With HSE06, we obtain for the In_Hf–Ta_Hf complex in monoclinic HfO2 (charge -1, spin 1/2, about C1 symmetry, nucleus: Ta with 7 O at 2.01 to 2.23 Å, part of the defect and with the most spin) a net spin on the atom (in its Voronoi cell) of 0.685 electrons, a net s spin on the atom (in its PAW sphere) of 0.081 electrons, a net p spin on the atom (in its PAW sphere) of 0.002 electrons, a net d spin on the atom (in its PAW sphere) of 0.678 electrons and a net f spin on the atom (in its PAW sphere) of 0.001 electrons.

Calculations on vanadium (V, which isn't a vacancy) on Si's site next to interstitial F in 4H-SiC in P63mc (4H polytype, charge -2, spin 1, on the hexagonal site of Si, about Cs symmetry, nucleus: Si with 4 C at 1.82 to 1.90 Å, 3.11 Å from the atom with the most spin, mean of 2 alike) with DD-PBE0 on HSE06 geometries yield a net spin on the atom (in its Voronoi cell) of 0.006 electrons.

With HSE06, we obtain for Be on Si's site in diamond cubic Si in Fd-3m (charge -1, spin 1/2, about Cs symmetry, nucleus: Si with 4 Si at 2.36 to 2.38 Å, 5.78 Å from the atom with the most spin, mean of 2 alike) (remark: probably depends on the cell's size) a net spin on the atom (in its Voronoi cell) of 0.034 electrons, a net s spin on the atom (in its PAW sphere) of 0.002 electrons, a net p spin on the atom (in its PAW sphere) of 0.015 electrons and a net d spin on the atom (in its PAW sphere) of 0.001 electrons.